Computed values

In7Ta4F24 [P-1], wavelength: 633, thickness: 10
functional: r2SCAN+rVV10, for the best-conducting or the mean polarisation
lowest plasmon energy for the most conductive or the average polarisation: 3.04 eV

tetragonal BiLuTe [P4/nmm]
functional: r2SCAN, for the best-conducting or the mean polarisation
lowest plasmon energy for the most conductive or the average polarisation: 16.62 eV

trigonal TiScNCl$_{2}$ [P3m1]
functional: r2SCAN+rVV10, for the best-conducting or the mean polarisation
lowest plasmon energy for the most conductive or the average polarisation: 8.21 eV

tetragonal ZrSc$_{2}$S$_{4}$ [P4/mmm]
functional: r2SCAN, for the best-conducting or the mean polarisation
lowest plasmon energy for the most conductive or the average polarisation: 19.76 eV

CaMgPb2 [Fm-3m], wavelength: 555, thickness: 10
functional: PBEsol, for the best-conducting or the mean polarisation
remark: above a zero of ε1 at 2.71 eV that is too damped to count
lowest plasmon energy for the most conductive or the average polarisation: 11.91 eV

orthorhombic RhMg$_{2}$Ca [Cmcm]
functional: r2SCAN, for the best-conducting or the mean polarisation
lowest plasmon energy for the most conductive or the average polarisation: 9.59 eV

hexagonal BeLu$_{3}$B$_{5}$ [P-62m]
functional: r2SCAN, for the best-conducting or the mean polarisation
lowest plasmon energy for the most conductive or the average polarisation: 18.90 eV

γ-Cu3Sn [Fm-3m]
functional: r2SCAN, for the best-conducting or the mean polarisation
lowest plasmon energy for the most conductive or the average polarisation: 13.53 eV

perovskite NbCaO$_{3}$, wavelength: 633, thickness: 10
functional: r2SCAN, for the best-conducting or the mean polarisation
lowest plasmon energy for the most conductive or the average polarisation: 2.12 eV

tetragonal Ni$_{2}$BaSb$_{2}$ [I4/mmm]
functional: r2SCAN+rVV10, for the best-conducting or the mean polarisation
remark: above a zero of ε1 at 0.98 eV that is too damped to count
lowest plasmon energy for the most conductive or the average polarisation: 12.35 eV

cubic ZnLi$_{2}$Sb [F-43m]
functional: r2SCAN+rVV10, for the best-conducting or the mean polarisation
remark: above a zero of ε1 at 1.03 eV that is too damped to count
lowest plasmon energy for the most conductive or the average polarisation: 13.15 eV

cubic CdY$_{4}$Te$_{3}$ [Pm-3m]
functional: r2SCAN+rVV10, for the best-conducting or the mean polarisation
lowest plasmon energy for the most conductive or the average polarisation: 15.59 eV